Calculated properties

HSE06 predicts that a neutral P vacancy (next to 3 Al and 1 In) in In2AlP3 (space group P21) (24-atom cell) (remark: doubtful) has a total magnetization of the cell of 0.000 μ_B and a largest on-site spin moment of 0.000 μ_B.

PBEsol+DMFT predicts that cubic V₃Al (space group Pm-3n, cubic) has a largest lasting magnetic moment of any d shell in the paramagnetic regime of 0.470 μ_B and a highest instantaneous on-site magnetic moment of the d electrons of 1.947 μ_B.

r2SCAN gives tetragonal Ba₂AgO₄ (space group I4/mmm, tetragonal) a computed E_g of 0.0 eV.

r2SCAN predicts that neutral V_Si in hexagonal Ni₃ZnSi₂ (space group P6/mmm, hexagonal) (36 atoms/cell) has a N(E) within ~0.4 eV of E_F of 0.419 states/eV per atom.